{"formula": "amorphous-phase InGaZnO4", "case": "Zn atom (bonded to 5 O; 3.62 Å from the defect) at interstitial H (charge +1; as a hydroxyl; nearest metals Ga at 2.4 Å, Ga at 2.5 Å, In at 2.5 Å, In at 2.6 Å and Zn at 3.3 Å)", "xc": "DFT-r2SCAN", "remark": "such values missed their lab check; a learned potential made the glass", "⁶⁷Zn C_Q [MHz]": -18.2, "asymmetry parameter η of the electric field gradient tensor": 0.52}